First-principles data

crystal; space group; system; theory; D(E) averaged from about 0.4 eV below to about 0.4 eV above E_F [states/eV per atom]
tetragonal CuAl3 intermetallic; I4/mmm; Al-site Hg (Hg_Al) (site 1 of 2), 1 out of 24; r2SCAN; 0.349
Ti4AlSnC2; P-6m2; -; rev-vdW-DF2; 0.427
hexagonal Hf4SbAs2P; P-6m2; -; rev-vdW-DF2; 0.301
trigonal Ge3Si7C2; P3m1; neutral Ge vacancy defect (v_Ge) (next to 4 Si), cell size N_atoms = 48; OFR2; 0.167